Simulation summary

[r2SCAN meta-GGA] ScPt2Sn [P63/mmc], Zn substituting for Sn, 1 in 8: lattice constant a = 4.427 Å, lattice constant c = 8.701 Å, mean distance from the doped site to its 6 nearest neighbours = 2.615 Å, change in volume per atom = -1.033 %
[DFT (PBEsol)] trigonal Pt₂HfO₆ [P3̄1m, trigonal], (101̄1) surface plane, film thickness 12.5 Å: surface energy = 1.54 J/m²
[HSE06 hybrid DFT] monoclinic SnCu₂Pd₂ [C2/m, monoclinic]: density of states within about 0.4 eV of the Fermi level = 0.292 states/eV per atom
[HSE06 hybrid DFT] trigonal Cd₂PbSTe₂ [P3m1, trigonal], (112̄0) surface plane, film thickness 4.7 Å: mean distance to the nearest neighbour = 2.654 Å, distance between the film's outermost nuclei = 2.798 Å, shortest distance between two atoms = 2.505 Å